[HSE06 hybrid DFT] LaPtPdIn in P-6m2, (11-20) surface, 9.2 Å film: calculated energy band gap = 0.00 eV
[HSE06 hybrid DFT] Co3NiSe8 in C2/m: calculated energy band gap = 0.00 eV
[HSEsol] MgMnSi(1 0 0) in P4/nmm, #129, 9.5 Å thick: calculated energy band gap = 0.00 eV
[MN15-L] Mg4SnS3Te2 in Cm, #8: calculated energy band gap = 1.15 eV
[DFT (PBEsol)] CsHgBrI2(1 0 0) in P2_1/m, #11, 7.8 Å thick: calculated energy band gap = 2.37 eV
[r²SCAN+SOC] ScZr5Rh6 in Cmmm, (010) surface, 6.9 Å film: calculated energy band gap = 0.00 eV
[HSE06 hybrid DFT] SrCuBiS3(0 1 0) in P2_1/m, #11, 7.9 Å thick: calculated energy band gap = 2.11 eV
[r²SCAN+D3(BJ)] TaNb2O6(0 0 1) in P4_2/mnm, #136, 17.5 Å thick: calculated energy band gap = 0.00 eV